Simulation summary

Pt diffusion in bulk hcp Ru; RPBE (remark: the same calculation in r2SCAN missed its lab check); energy of the substitutional Pt above the most stable state of Pt there: 0.00 eV; energy of the pair of substitutional Pt and a vacancy on Ru sites above the most stable state of Pt there: 2.44 eV
diffusion of Pt through the fcc Rh lattice; RPBE (remark: the same calculation in r2SCAN missed its lab check); energy of the substitutional Pt above the most stable state of Pt there: 0.00 eV; energy of the pair of substitutional Pt and a vacancy on Rh sites above the most stable state of Pt there: 1.59 eV
Pt migration along the Ti-terminated Ir(111)/TiN(111) coincidence interface, 16:13 coincidence cell, rotation angle 13.9°, TiN strained by 0.8% and 0.8%; RPBE (remark: the same calculation in r2SCAN missed its lab check; an idealized interface); energy of the substitutional Pt above the most stable state of Pt there: 0.00 eV